compound  case  theory  remark  ²⁹Si isotropic hyperfine coupling constant [MHz]  silicon-29 dipolar hyperfine coupling constant (A∥ − A_iso)/2 [MHz]
4H-SiC  Si–C complex (Si(C)–C(i)), 4H polytype, charge +1, spin 1/2, on the quasi-cubic site of C, about Cs symmetry, nucleus: Si with 4 C at 1.80 to 1.89 Å, 1.8 Å from the atom with the most spin  hybrid DFT (HSE06)  this charge is never the stable one; the isotropic part lacks core polarization  24.4  0.80
Si-I  S–Se complex (S(Si)–Se(Si)), charge +1, spin 1/2, about C3v symmetry, nucleus: Si with 3 Si at 2.33 to 2.35 Å and 1 Se at 2.41 Å, 4.77 Å from the atom with the most spin, mean of 3 alike  DD-PBE0 on HSE06 geometries  probably depends on the cell's size; sensitive to the k-mesh; the isotropic part lacks core polarization  -10.6  -4.49